Calculated properties

At the PBE+D3(BJ) level, ordered K$_2$AgAs$_{0.5}$P$_{0.5}$ in #38 (remark: doubtful: it includes the strain energy of another functional's geometry) shows a formation energy referenced to the Cmcm phases of K$_2$AgAs and K$_2$AgP of 1.011 meV per atom.